With r2SCAN, we obtain for FeLaGe2 (Cmmm) a distance between the nearest iron and germanium atoms of 2.38 Å and a distance between the nearest lanthanum and germanium atoms of 3.23 Å.
Calculations on Pd8Se (P-62m) with r2SCAN yield a distance between the nearest palladium and selenium atoms of 2.59 Å and a Pd–Pd nearest-neighbor distance of 2.68 Å.
With r2SCAN+U, we obtain for CeO2H2Cl (P2_1/m) a distance between the nearest oxygen and hydrogen atoms of 0.97 Å, a distance between the nearest cerium and oxygen atoms of 2.43 Å and a distance between the nearest hydrogen and chlorine atoms of 2.54 Å.
With r2SCAN, we obtain for ScNd2Si2 (P4/mbm) a Si–Si nearest-neighbor distance of 2.46 Å, a distance between the nearest scandium and silicon atoms of 2.96 Å and a distance between the nearest neodymium and silicon atoms of 3.08 Å.